Computed values

Pd2HfS6 (P-3m1), start: r²SCAN, carriers: electrons by G₀W₀@r²SCAN => G0W0 electron effective mass along the lightest direction 0.45 m_0, largest principal electron effective mass (G₀W₀) 4.63 m_0, assured G0W0 electron DOS effective mass 2.44 m_0, electron complexity factor (G0W0) 10.0, assured electron complexity factor (G0W0) 8
Mg2SnO4 (P4122), start: r²SCAN, carriers: electrons by G₀W₀@r²SCAN => G0W0 electron effective mass along the lightest direction 0.34 m_0, largest principal electron effective mass (G₀W₀) 0.34 m_0, assured G0W0 electron DOS effective mass 0.33 m_0, electron complexity factor (G0W0) 1, assured electron complexity factor (G0W0) 1
CaV2O6 (Pmn21), start: r²SCAN, carriers: electrons by G₀W₀@r²SCAN => G0W0 electron effective mass along the lightest direction 0.79 m_0, assured G0W0 electron DOS effective mass 2.45 m_0, electron complexity factor (G0W0) 3.2, assured electron complexity factor (G0W0) 2.9
Hg3GeTe5 (C222_1), start: r²SCAN, carriers: electrons by G₀W₀@r²SCAN => G0W0 electron effective mass along the lightest direction 0.07 m_0, largest principal electron effective mass (G₀W₀) 0.17 m_0, assured G0W0 electron DOS effective mass 0.09 m_0, electron complexity factor (G0W0) 1, assured electron complexity factor (G0W0) 1
ZnGa2GeAs4 (I-42m), start: r²SCAN, carriers: electrons by G₀W₀@r²SCAN => G0W0 electron effective mass along the lightest direction 0.08 m_0, largest principal electron effective mass (G₀W₀) 0.09 m_0, assured G0W0 electron DOS effective mass 0.08 m_0, electron complexity factor (G0W0) 0.9, assured electron complexity factor (G0W0) 0.9
Cd2GaF7 (Pnma), start: r²SCAN, carriers: electrons by G₀W₀@r²SCAN => G0W0 electron effective mass along the lightest direction 0.42 m_0, largest principal electron effective mass (G₀W₀) 0.43 m_0, assured G0W0 electron DOS effective mass 0.42 m_0, electron complexity factor (G0W0) 1, assured electron complexity factor (G0W0) 1
MgZn3GaAsSe4 (R3m), start: r²SCAN, carriers: electrons by G₀W₀@r²SCAN => G0W0 electron effective mass along the lightest direction 0.11 m_0, largest principal electron effective mass (G₀W₀) 0.17 m_0, assured G0W0 electron DOS effective mass 0.12 m_0, electron complexity factor (G0W0) 1, assured electron complexity factor (G0W0) 1
Mg3ZnInAsSe4 (R3m), start: r²SCAN, carriers: electrons by G₀W₀@r²SCAN => G0W0 electron effective mass along the lightest direction 0.13 m_0, largest principal electron effective mass (G₀W₀) 0.21 m_0, assured G0W0 electron DOS effective mass 0.14 m_0, electron complexity factor (G0W0) 1, assured electron complexity factor (G0W0) 1
spinel CdAl2O4 (Fd-3m), start: r²SCAN, carriers: electrons by G₀W₀@r²SCAN => G0W0 electron effective mass along the lightest direction 0.34 m_0, largest principal electron effective mass (G₀W₀) 0.34 m_0, assured G0W0 electron DOS effective mass 0.33 m_0, electron complexity factor (G0W0) 1, assured electron complexity factor (G0W0) 1
BaSrBiInO6 (P2_1), start: HSE06, carriers: electrons by G₀W₀@HSE06 => G0W0 electron effective mass along the lightest direction 0.33 m_0, largest principal electron effective mass (G₀W₀) 0.41 m_0, assured G0W0 electron DOS effective mass 0.36 m_0, electron complexity factor (G0W0) 1, assured electron complexity factor (G0W0) 1
TlYTe4 (P4/nbm), start: r²SCAN, carriers: electrons by G₀W₀@r²SCAN => G0W0 electron effective mass along the lightest direction 0.25 m_0, largest principal electron effective mass (G₀W₀) 0.99 m_0, assured G0W0 electron DOS effective mass 1.07 m_0, electron complexity factor (G0W0) 5.9, assured electron complexity factor (G0W0) 5.9
Ba2PbTiO6 (Fm-3m), start: r²SCAN, carriers: electrons by G₀W₀@r²SCAN => G0W0 electron effective mass along the lightest direction 0.39 m_0, largest principal electron effective mass (G₀W₀) 0.39 m_0, assured G0W0 electron DOS effective mass 0.80 m_0, electron complexity factor (G0W0) 2.9, assured electron complexity factor (G0W0) 2.9